Simulation summary

PBEsol run on BaSrO8 (C2) finished: bulk modulus = 58 GPa
SevenNet-l3i5 (machine-learned potential) run on rhombohedral IrV3Zr2 (R-3m, #166) finished: bulk modulus = 184 GPa